Simulation summary

Formula  Space group  System  Method  Remark  Result
ordered Fe2Sb0.75As0.25  I4mm, tetragonal  -  r2SCAN  -  DOS within ~0.4 eV of EF 0.487 states/eV per atom; degree of spin polarisation around EF -27.31 %; highest Gamma-point phonon wavenumber of the calculated cell 290.9 1/cm; highest spin magnetic moment among all atomic sites 2.943 μB; mixing energy relative to Fe2As and Fe2Sb in the P4/nmm structure 18.40 meV per atom
SnPb3S4  C2/m, monoclinic  -  GAM  -  average volume per atom 28.3 A^3/atom
RhLaAsF  P4/nmm, tetragonal  -  r2SCAN+SOC  doubtful: it includes the strain energy of another functional's geometry  E_f -2.24 eV per atom
ordered Ga0.75Al0.25P  P-4m2, tetragonal  -  GFN1-xTB (tight binding)  -  average volume per atom 22.2 A^3/atom
AuRbCsCl  F-43m, cubic  -  PET-MAD-S 1.6+D3(BJ) (machine-learned potential)  -  lowest Γ-point phonon frequency excluding acoustic modes (imaginary reported as negative) 62.61 1/cm
NbScSr2O6  Fm-3m, cubic  -  DD-r2SCANH+SOC  -  calculated minimum direct band gap 5.120 eV
In3Al3Sb2As4  P3m1  at 2 GPa  MS0  -  calculated electronic band gap 0.66 eV
W3N2  R-3m, rhombohedral  -  PBEsol  -  lowest Γ-point phonon frequency excluding acoustic modes (imaginary reported as negative) 95.21 1/cm
Ba2BeN2  I4/mmm  -1.5% uniaxial strain along [100]  mBEEF  -  strain energy 1.436 meV per atom; uniaxial tensile stress (negative in compression) -1.265 GPa
L12 Ni3Ge  -  -0.8% axial strain in the [111] direction  HSE06  without LO-TO splitting  highest-frequency Γ mode without LO–TO splitting 302 1/cm
Ni4RhTa  F-43m, cubic  +0.75% isotropic strain within the (001) plane  BLYP  -  calculated electronic band gap 0.00 eV
AlTa  P-6m2, hexagonal  -  r2SCAN  -  DOS within ~0.2 eV of EF 0.431 states/eV per atom; mean Fermi velocity ⟨vF⟩ 6.356 10⁵ m/s; shear modulus (VRH average) 101.0 GPa; isotropic Young's modulus in the Voigt–Reuss–Hill (VRH) scheme 251.6 GPa; elastic constant C11 293.5 GPa; elastic constant C12 126.6 GPa
Y2KF7  Cmmm, orthorhombic  -  DD-PBE0  -  calculated electronic band gap 12.09 eV
half-Heusler PdYSb  -  -1.2% isotropic strain within the (001) plane  optB86b-vdW  -  average volume per atom 23.2 A^3/atom
Mg2ScAu  F-43m  -  HSE06  -  E_f -0.44 eV per atom
MgHf2N  C2/m  -  r2SCAN  -  calculated electronic band gap 0.00 eV
ordered Sr0.5Ca0.5S  R-3m, rhombohedral  +2% isotropic strain within the (10-10) plane  r2SCAN  -  average volume per atom 26.1 A^3/atom
ordered Sc0.5In0.125Al0.375N  R3m, rhombohedral  -  r2SCAN  -  calculated minimum direct band gap 1.552 eV
Au2SrP  I-4m2, tetragonal  -  HSE06  -  calculated electronic band gap 0.00 eV
CdPt3  P4/mmm, tetragonal  -  r2SCAN  -  bulk resistivity at room temperature 14.8 uOhm cm
BeHgCdSe3  Imm2  -  HSE06  -  a-axis length 4.036 Å; cell length b 4.047 Å; cell length c 18.10 Å; density 6.277 g/cm^3; mean nearest-neighbor separation 2.473 Å
In2AsN  P4/mmm  -  LDA  -  DOS within ~0.4 eV of EF 0.449 states/eV per atom
ScYGe2O7  C2, monoclinic  under biaxial strain of -2.4% in the (001) plane, other dimensions fixed  HSE06+BSE  -  refractive index at λ = 589 nm from the Bethe–Salpeter equation 1.938
WZ indium arsenide  -  -3% isotropic strain within the (0001) plane  GFN1-xTB (tight binding)  -  strain energy 13.57 meV per atom; mean in-plane stress σ∥ (positive = tensile) -2.613 GPa